Cu3IBr2 (space group P-3m1) by AM05 -> volume 19.7 Å³ per atom
HfSnS2Se2 (space group P2/m) by rev-vdW-DF2 -> volume 24.6 Å³ per atom
Pb3Cl5Br (space group Cmc21), 4.5 GPa by MACE-MPA-0 (machine-learned potential) -> volume 26.9 Å³ per atom
cubic Mg2Ge by WC -> volume 21.6 Å³ per atom
HfTi3O8 (space group C2/m), +2.4% biaxial strain in the (001) plane by DFT-PBE -> volume 11.4 Å³ per atom
lithium cobalt phosphide LiCo6P4 (space group P-6m2) by DFT-PBE -> volume 11.2 Å³ per atom
gallium aluminum arsenide Ga6AlAs7 (space group R3m), uniaxial strain ε = +3% along [1-100] by GFN1-xTB (tight binding) -> volume 24.0 Å³ per atom
Ag-Cu-Ni-Sn compound AgCuNiSn (space group Pmm2) by DFT (r2SCAN) (remark: doubtful: it relaxed to a cell whose proportions differ from the given one's by over 8%) -> volume 15.1 Å³ per atom